DFT results

When the wet chemical oxidation of the Al-As bond in AlAs (cluster model Al(OH)2(H2O)-AsH2) by aqueous Br2 (1 M etchant, +3 explicit H2O, multi-step oxidation) is calculated with r2SCAN-D4/SMD//B3LYP-D4 (remark: this method missed its lab check; rough, as its top isn't a saddle; the metal has fewer neighbors than in many solids, so may react far more easily than its film; the metal may hold too few waters; ωB97M-V's barriers on metals are below measured ones), the Gibbs energy barrier at 25 °C (largest rise from the reactants or any minimum reached first) is 3.4 kJ/mol and the log10 of the Eyring rate per bond in s⁻¹ (25 °C, 1 mol/L of etchant) is 12.2.
When Si–N bond cleavage in the silicon nitride cluster model Si(NHSiH3)2(NH2)-NH2 by HF with HCl in aqueous solution (reactants plus 3 explicit H2O, preformed etchant complex conc. 1 M, associative mechanism) is calculated with ωB97M-V/C-PCM//B3LYP-D4 (remark: this method missed its lab check; ωB97M-V's Si-N barriers are far below those from measured etch rates), the Gibbs energy barrier at 25 °C (largest rise from the reactants or any minimum reached first) is 54.8 kJ/mol and the log10 of the Eyring rate per bond in s⁻¹ (25 °C, 1 mol/L of preassociated etchant) is 3.2.
We ran r2SCAN-D4/SMD//B3LYP-D4 on the reaction in water in which H2SO5 oxidizes the Si–H bond of SiH2(SiH3)–H (a molecular model of silicon) (3 additional explicit water molecules, 1 M preassociated etchant, single-step oxidation) (remark: this method missed its lab check; B3LYP-D4 and ωB97M-V disagree, so the saddle may be misplaced) and found that its Gibbs energy barrier at 25 °C (largest rise from the reactants or any minimum reached first) is 77.5 kJ/mol and its log10 of the Eyring rate per bond in s⁻¹ (25 °C, 1 mol/L of preassociated etchant) is -0.8.
When aqueous oxidation of a corner SiF-Si linkage in an H-terminated 10-atom Si cluster that represents the (111) surface, by the ClO⁻ ion (1 M etchant, +3 explicit H2O, multi-step oxidation) is calculated with r2SCAN-D4/SMD//B3LYP-D4 (remark: this method missed its lab check; the vibrations don't confirm a saddle; only the oxidant's O transfer was searched, and its Cl transfer may be much faster), the Gibbs energy barrier at 25 °C (largest rise from the reactants or any minimum reached first) is 42.7 kJ/mol and the log10 of the Eyring rate per bond in s⁻¹ (25 °C, 1 mol/L of etchant) is 5.3.
When the aqueous cleavage of the Si-O bond of SiF3-OSi(OH)3 (a cluster model of SiO2) by acid hydrolysis with H3O⁺ (4 further explicit waters, etchant at 1 mol/L, associative path) is calculated with PBE0-D3(BJ)/SMD//B3LYP-D4 (remark: this method missed its lab check; probably too high, as the hydronium must stay beside the bond), the Gibbs energy barrier at 25 °C (largest rise from the reactants or any minimum reached first) is 49.4 kJ/mol and the log10 of the Eyring rate per bond in s⁻¹ (25 °C, 1 mol/L of etchant) is 4.1.
When the hydrolysis of the Si–C bond in Si(OH)3-CH2Si(OH)3 (a cluster model of SiC or SiCO) by water in aqueous solution (3 additional explicit water molecules, pure water, direct pathway without an adduct, not the lowest path found) is calculated with PBE0-D3(BJ)/SMD//B3LYP-D4 (remark: this method missed its lab check), the Gibbs energy barrier at 25 °C (largest rise from the reactants or any minimum reached first) is 175.3 kJ/mol.
When Si–N bond cleavage in Si(NHSiH3)F2-NHSiH3 (a silicon nitride cluster model) by HF2⁻ with NH4⁺ in aqueous solution (reactants plus 3 explicit H2O, preformed etchant complex conc. 1 M, associative mechanism, alt. to lowest path found) is calculated with ωB97M-V/SMD//B3LYP-D4 (remark: this method missed its lab check; ωB97M-V's Si-N barriers are far below those from measured etch rates), the Gibbs energy barrier at 25 °C (largest rise from the reactants or any minimum reached first) is 34.9 kJ/mol.
When cleavage of Hf–O in Hf(OH)3–OAl(OH)2(H2O) by HF and H3O⁺ (aq.), doped or mixed HfO2 cluster model (extra explicit H2O: 3, etchant: 1 mol/L, preassociated, pathway: metal binds incoming ligand first) is calculated with LC-ωPBE-D3(BJ)/SMD//B3LYP-D4 (remark: this method missed its lab check; the metal has fewer neighbors than in many solids, so may react far more easily than its film; the metal may hold too few waters; ωB97M-V's barriers on metals are below measured ones; forms with a further bridge, which can be much lower, were left out), the Gibbs energy barrier at 25 °C (largest rise from the reactants or any minimum reached first) is 51.1 kJ/mol and the log10 of the Eyring rate per bond in s⁻¹ (25 °C, 1 mol/L of preassociated etchant) is 3.8.
We ran ωB97M-V/C-PCM//B3LYP-D4 on the aqueous-phase HF attack that cleaves the Ti–O bond of the Ti-silicate model cluster TiF3-OSi(OH)3 (3 extra explicit H2O, [etchant] = 1 M, incoming ligand coordinates to the metal first) (remark: this method missed its lab check; the metal has fewer neighbors than in many solids, so may react far more easily than its film; the metal may hold too few waters; ωB97M-V's barriers on metals are below measured ones; forms with a further bridge, which can be much lower, were left out) and found that its Gibbs energy barrier at 25 °C (largest rise from the reactants or any minimum reached first) is 46.4 kJ/mol and its log10 of the Eyring rate per bond in s⁻¹ (25 °C, 1 mol/L of etchant) is 4.7.
We ran ωB97M-V/C-PCM//B3LYP-D4 on aqueous-phase scission of the zirconium–oxygen bond in ZrF3-OZr(OH)3 (a molecular model for ZrO2) by H3PO4 (3 further explicit waters, etchant at 1 mol/L, a second alternative to the lowest path found, a path on which the metal first binds the new group) (remark: this method missed its lab check; the metal has fewer neighbors than in many solids, so may react far more easily than its film; the metal may hold too few waters; ωB97M-V's barriers on metals are below measured ones; forms with a further bridge, which can be much lower, were left out) and found that its Gibbs energy barrier at 25 °C (largest rise from the reactants or any minimum reached first) is 71.8 kJ/mol.
When the H2O2/NH3(aq) oxidation of Si(OH)3-H (Si-H bond) (multi-step oxidation pathway, 3 extra explicit waters, 1 mol L⁻¹ pre-associated etchant) is calculated with r2SCAN-D4/SMD//B3LYP-D4 (remark: this method missed its lab check), the Gibbs energy barrier at 25 °C (largest rise from the reactants or any minimum reached first) is 39.8 kJ/mol and the log10 of the Eyring rate per bond in s⁻¹ (25 °C, 1 mol/L of preassociated etchant) is 5.8.
When the wet-etch step in which HF and H3O⁺ in water jointly break the Sc-N bond of the ScN cluster model Sc(OH)2(H2O)-NHSc(OH)2(H2O) (extra explicit H2O: 3, etchant: 1 mol/L, preassociated, pathway: metal binds incoming ligand first) is calculated with LC-ωPBE-D3(BJ)/SMD//B3LYP-D4 (remark: this method missed its lab check; the metal has fewer neighbors than in many solids, so may react far more easily than its film; the metal may hold too few waters; ωB97M-V's barriers on metals are below measured ones; forms with a further bridge, which can be much lower, were left out), the Gibbs energy barrier at 25 °C (largest rise from the reactants or any minimum reached first) is 48.6 kJ/mol and the log10 of the Eyring rate per bond in s⁻¹ (25 °C, 1 mol/L of preassociated etchant) is 4.3.
When the aqueous cleavage of the Si-O bond of Si(CH3)(OH)2-OSi(OH)3 (a cluster model of a low-k organosilicate) by HF with H3PO4 (3 further explicit waters, etchant at 1 mol/L, its parts already together, associative path) is calculated with ωB97M-V/SMD//B3LYP-D4 (remark: this method missed its lab check), the Gibbs energy barrier at 25 °C (largest rise from the reactants or any minimum reached first) is 66.2 kJ/mol and the log10 of the Eyring rate per bond in s⁻¹ (25 °C, 1 mol/L of preassociated etchant) is 1.2.
When the aqueous-phase reaction of two molecules of HF with the low-k SiCOH model cluster Si(OSiH3)(CH3)2–OSiH3 that breaks the Si–O bond (3 more waters included explicitly, 1 mol dm⁻³ etchant with its components already associated, proceeds directly with no adduct) is calculated with ωB97M-V/SMD//B3LYP-D4 (remark: this method missed its lab check), the Gibbs energy barrier at 25 °C (largest rise from the reactants or any minimum reached first) is 77.3 kJ/mol and the log10 of the Eyring rate per bond in s⁻¹ (25 °C, 1 mol/L of preassociated etchant) is -0.7.
We ran LC-ωPBE-D3(BJ)/SMD//B3LYP-D4 on the aqueous cleavage of the Ge-Si bond of Ge(OH)-Si at a corner of a ten-atom cage cut from silicon and capped with H, as on a (111) face, with Si elsewhere (a cluster model of SiGe) by F⁻ (3 extra explicit H2O, [etchant] = 1 M, associative alternative to the lowest pathway found) (remark: this method missed its lab check; ωB97M-V's barriers for Ge and SiGe are far above those from measured etch rates) and found that its Gibbs energy barrier at 25 °C (largest rise from the reactants or any minimum reached first) is 171.7 kJ/mol.
We ran LC-ωPBE-D3(BJ)/SMD//B3LYP-D4 on aqueous-phase scission of the silicon–germanium bond in SiH2(GeH3)-GeH3 (a molecular model for SiGe) by the HF2⁻ ion (4 extra explicit H2O, [etchant] = 1 M, associative pathway) (remark: this method missed its lab check; ωB97M-V's barriers for Ge and SiGe are far above those from measured etch rates) and found that its Gibbs energy barrier at 25 °C (largest rise from the reactants or any minimum reached first) is 104.8 kJ/mol and its log10 of the Eyring rate per bond in s⁻¹ (25 °C, 1 mol/L of etchant) is -5.6.
When the reaction in water in which H2O2 oxidizes the Si–H bond of SiH(SiH3)2–H (a molecular model of silicon) (1 M etchant, +2 explicit H2O, multi-step oxidation) is calculated with PBE0-D3(BJ)/SMD//B3LYP-D4 (remark: this method missed its lab check), the Gibbs energy barrier at 25 °C (largest rise from the reactants or any minimum reached first) is 131.2 kJ/mol and the log10 of the Eyring rate per bond in s⁻¹ (25 °C, 1 mol/L of etchant) is -10.2.
When the aqueous cleavage of the Si-C bond of Si(CH3)(OH)2-CH3 (a cluster model of a low-k organosilicate) by HF (3 further explicit waters, etchant at 1 mol/L, a second alternative to the lowest path found, direct path with no adduct) is calculated with ωB97M-V/SMD//B3LYP-D4 (remark: this method missed its lab check), the Gibbs energy barrier at 25 °C (largest rise from the reactants or any minimum reached first) is 171.7 kJ/mol.
When aqueous-phase scission of the aluminum–oxygen bond in AlF2(H2O)-OAl(OH)2(H2O) (a molecular model for Al2O3) by H3PO4 (3 extra explicit H2O, [etchant] = 1 M, incoming ligand coordinates to the metal first) is calculated with ωB97M-V/C-PCM//B3LYP-D4 (remark: this method missed its lab check; the metal has fewer neighbors than in many solids, so may react far more easily than its film; the metal may hold too few waters; ωB97M-V's barriers on metals are below measured ones; forms with a further bridge, which can be much lower, were left out), the Gibbs energy barrier at 25 °C (largest rise from the reactants or any minimum reached first) is 37.6 kJ/mol and the log10 of the Eyring rate per bond in s⁻¹ (25 °C, 1 mol/L of etchant) is 6.2.
When aqueous-phase scission of the tungsten–oxygen bond in WO2(OH)-OWO2OH (a molecular model for WO3) by HF (6 extra explicit H2O, [etchant] = 1 M, incoming ligand coordinates to the metal first) is calculated with ωB97M-V/C-PCM//B3LYP-D4 (remark: this method missed its lab check; the metal has fewer neighbors than in many solids, so may react far more easily than its film; the metal may hold too few waters; ωB97M-V's barriers on metals are below measured ones; forms with a further bridge, which can be much lower, were left out), the Gibbs energy barrier at 25 °C (largest rise from the reactants or any minimum reached first) is 72.4 kJ/mol and the log10 of the Eyring rate per bond in s⁻¹ (25 °C, 1 mol/L of etchant) is 0.1.
When the aqueous cleavage of the Ge-O bond of Ge(OH)3-OGe(OH)3 (a cluster model of GeO2) by water (no further explicit waters, etchant at 1 mol/L, direct path with no adduct) is calculated with ωB97M-V/SMD//B3LYP-D4 (remark: this method missed its lab check), the Gibbs energy barrier at 25 °C (largest rise from the reactants or any minimum reached first) is 104.6 kJ/mol and the log10 of the Eyring rate per bond in s⁻¹ (25 °C, in pure water) is -5.5.
When Si–O bond cleavage in the low-k organosilicate cluster model Si(OSiH3)(CH3)2–OSiH3 by F⁻ with NH4⁺ in aqueous solution (reactants plus 3 explicit H2O, preformed etchant complex conc. 1 M, associative mechanism) is calculated with r2SCAN-D4/SMD//B3LYP-D4 (remark: this method missed its lab check), the Gibbs energy barrier at 25 °C (largest rise from the reactants or any minimum reached first) is 75.9 kJ/mol and the log10 of the Eyring rate per bond in s⁻¹ (25 °C, 1 mol/L of preassociated etchant) is -0.5.
When the aqueous cleavage of the Ge-Ge bond of GeH2(GeH3)-GeH3 (a cluster model of germanium) by OH⁻ (no further explicit waters, etchant at 1 mol/L, associative path) is calculated with ωB97M-V/SMD//B3LYP-D4 (remark: this method missed its lab check; with so few waters the barrier may be far off; ωB97M-V's barriers for Ge and SiGe are far above those from measured etch rates), the Gibbs energy barrier at 25 °C (largest rise from the reactants or any minimum reached first) is 72.3 kJ/mol, the log10 of the Eyring rate per bond in s⁻¹ (25 °C, 1 mol/L of etchant) is 0.1 and the log10 of the second-order Eyring rate constant per bond in L mol⁻¹ s⁻¹ (25 °C, dilute limit) is 0.1.
We ran LC-ωPBE-D3(BJ)/SMD//B3LYP-D4 on the aqueous cleavage of the Si-C bond of Si(OH)2F-CH2SiH3 (a cluster model of SiC or SiCO) by HF with H3O⁺ (reactants plus 3 explicit H2O, preformed etchant complex conc. 1 M, associative mechanism, alt. to lowest path found) (remark: this method missed its lab check) and found that its Gibbs energy barrier at 25 °C (largest rise from the reactants or any minimum reached first) is 155.9 kJ/mol.